Simulation summary

Within LDA, the (0001) surface of Ni3Sn-type UPt3 (5.0 Å thick film) is found to have a DOS within ~0.2 eV of E_F of 1.952 states/eV per atom, a spin polarization ratio near the Fermi energy of 80.47 % and a largest atomic spin magnetic moment of 1.397 Bohr magnetons. A neutral indium-site vacancy in Ti2InN in R3m (28 atoms/cell) was studied in LDA, where its DOS within ~0.4 eV of E_F equals 0.652 states/eV per atom.